Computed values

DFT-HSE06 predicts that NiAl7Pd6Pt2La4 (P-42m) (far pair) has a density of states within about 0.4 eV of the Fermi level of 0.557 states/eV per atom.
DFT-r2SCAN predicts that a Si_Ge center (4-fold site) in GaAu4La2Ge3 (C222) (1 in 9) has a density of states within about 0.4 eV of the Fermi level of 0.343 states/eV per atom.
DFT-PBEsol predicts that a neutral Pd vacancy in Yb2Pd2In (P4/mbm) (40-atom cell) (remark: doubtful: the average over energy may be far from the value at the Fermi level itself, and can even change the other way) has a density of states within about 0.4 eV of the Fermi level of 5.139 states/eV per atom.
MS-B86bl predicts that In substituting for Al in AuAl (P-6m2) (5.56% In) has a density of states within about 0.4 eV of the Fermi level of 0.297 states/eV per atom.
DFT-PBEsol gives a Co_Ti center in CdI2-type TiTe2 (1 in 9) a density of states within about 0.4 eV of the Fermi level of 0.563 states/eV per atom.
r2SCAN+rVV10 gives FeTi10Sb5 (C2) a density of states within about 0.4 eV of the Fermi level of 0.857 states/eV per atom, a spin polarisation near the Fermi level of 2.92 % and a largest spin moment on one atom of 2.508 μB.
TM gives Ga3Ni4Hf (P4/mmm) a density of states within about 0.4 eV of the Fermi level of 0.525 states/eV per atom.
DFT-PBEsol predicts that Mn4Pd3Ni (Fmmm) has a density of states within about 0.4 eV of the Fermi level of 0.597 states/eV per atom, a spin polarisation near the Fermi level of -40.29 % and a largest spin moment on one atom of 3.805 μB.
r2SCAN+SOC predicts that Al2LaCaSi2 (C2/m) has a density of states within about 0.4 eV of the Fermi level of 0.411 states/eV per atom.
r2SCAN+SOC gives a Ta_Ca center in Cu2CaO3 (Pmmn) (1 in 8) a density of states within about 0.4 eV of the Fermi level of 0.334 states/eV per atom.
optB88-vdW gives Pb substituting for Ru in CsCl-type RuSi (Pm-3m) (12.5% Pb) a density of states within about 0.4 eV of the Fermi level of 0.621 states/eV per atom.
DFT-HSE06 gives a H_i^{×} center in PdYAs2 (C2/m) (32-atom cell) (remark: doubtful: the cells may differ in a second way, such as a distortion that only some of them made, so their differences needn't come from the stated change) a density of states within about 0.4 eV of the Fermi level of 0.418 states/eV per atom.
vdW-DF2 gives Sr2Pd4P3Sb (P-4m2) a density of states within about 0.4 eV of the Fermi level of 0.496 states/eV per atom.
optB86b-vdW gives Ti8C5 (R-3m) (remark: doubtful: the average over energy may be far from the value at the Fermi level itself, and can even change the other way) a density of states within about 0.4 eV of the Fermi level of 0.522 states/eV per atom.
DFT-HSE06 predicts that a V_Pd^{×} center in PdTa (P4/mmm) (32-atom cell) has a density of states within about 0.4 eV of the Fermi level of 0.609 states/eV per atom.
BEEF-vdW gives a C_N center (next to 6 Nb) in Nb3Ta2HfN6 (P-6m2) (1 in 24) a density of states within about 0.4 eV of the Fermi level of 0.261 states/eV per atom.
DFT (LDA) predicts that a Zn_Ni center in NiCa4 (R-3m) (1 in 7) has a density of states within about 0.4 eV of the Fermi level of 0.783 states/eV per atom.
DFT-PBEsol gives a Nb_Zr center (site 3 of 3) in Zr5HfN5 (P-1) (1 in 15) a density of states within about 0.4 eV of the Fermi level of 0.381 states/eV per atom.
DFT-PBEsol predicts that a Sn_Al center in B8 AlAs (1 in 18) has a density of states within about 0.4 eV of the Fermi level of 0.221 states/eV per atom.
BLYP gives Zr3O2 (R-3c) a density of states within about 0.4 eV of the Fermi level of 0.321 states/eV per atom.
DFT-r2SCAN gives Al substituting for Ga (5-fold site) in LaAu4Ga3 (P4/mmm) (1 in 12) a density of states within about 0.4 eV of the Fermi level of 0.409 states/eV per atom.
rMS-RPBEl gives Ga4NiRh3Ca2 (P-4m2) a density of states within about 0.4 eV of the Fermi level of 0.385 states/eV per atom.
DFT (LDA) predicts that a Ge_S^{×} center (4-fold site) in GeS (Amm2) (24-atom cell) has a density of states within about 0.4 eV of the Fermi level of 0.219 states/eV per atom.
DFT-PBEsol predicts that L10 IrTa has a density of states within about 0.4 eV of the Fermi level of 0.739 states/eV per atom.
r2SCAN+SOC predicts that a V_Zn^{×} center in ZnPt2MgBa (I-4m2) (25-atom cell) has a density of states within about 0.4 eV of the Fermi level of 0.344 states/eV per atom.
HSE03 gives S substituting for O in BaLaO (P4/nmm) (1 in 8) a density of states within about 0.4 eV of the Fermi level of 1.040 states/eV per atom.
DFT-PBEsol gives a Co_Ru center in Zn2Ru2CaB (P4/mmm) (1 in 8) a density of states within about 0.4 eV of the Fermi level of 0.622 states/eV per atom.
DFT-HSE06 predicts that VNb4Ge3 (I4/mcm) has a density of states within about 0.4 eV of the Fermi level of 0.419 states/eV per atom.
DFT-HSE06 predicts that a Pd_Pt center (11-fold site) in AlPt5Hf (P4/mmm) (1 in 20) has a density of states within about 0.4 eV of the Fermi level of 0.239 states/eV per atom.
DFT-HSE06 gives Nb4Hf2CN5 (P3m1) a density of states within about 0.4 eV of the Fermi level of 0.240 states/eV per atom.
DFT (LDA) gives Sn3FeSr (Fmm2) a density of states within about 0.4 eV of the Fermi level of 0.727 states/eV per atom, a spin polarisation near the Fermi level of -28.33 % and a largest spin moment on one atom of 1.053 μB.
optB88-vdW predicts that CrWNb2C2 (P4mm) has a density of states within about 0.4 eV of the Fermi level of 0.524 states/eV per atom.